DFT results

r2SCAN+rVV10 predicts that SiTeS4 (I4/mcm) has a magnetic moment of 0.00 μB/atom.
DFT-r2SCAN gives trigonal Co2CaN2 (P-3m1, #164) a magnetic moment of 0.00 μB/atom.
r2SCAN+U gives tetragonal RuAl2O6 (P42/mnm, #136) a magnetic moment of 0.23 μB/atom.
DFT-r2SCAN predicts that trigonal YGeRuO6 (P312, #149) has a magnetic moment of 0.00 μB/atom.
DFT-r2SCAN predicts that monoclinic Mo2AlN5 (P2/c, #13) has a magnetic moment of 0.00 μB/atom.
r2SCAN+rVV10 predicts that tetragonal In2HgBaTe4 (P4/nbm, #125) has a magnetic moment of 0.00 μB/atom.
HSE06+D3 predicts that triclinic CoCuBi2O6 (P1, #1) has a magnetic moment of 0.00 μB/atom.
r2SCAN+U predicts that hexagonal Mg2Cu3SbO6 (P63/mcm, #193) has a magnetic moment of 0.00 μB/atom.
DFT-r2SCAN predicts that Ba2GaSe3 (P-1) has a magnetic moment of 0.00 μB/atom.
DFT-r2SCAN gives monoclinic MnMoO5P (C2/c, #15) a magnetic moment of 0.25 μB/atom.
DFT-r2SCAN predicts that trigonal GaCr6MgLiC3 (P3m1, #156) has a magnetic moment of 0.01 μB/atom.
DFT-r2SCAN gives cubic ScLiSi (F-43m, #216) a magnetic moment of 0.00 μB/atom.